Computed values

[SevenNet-0 (machine-learned potential)] Nb2LiKS6 [R3]: volume = 25.9 A^3/atom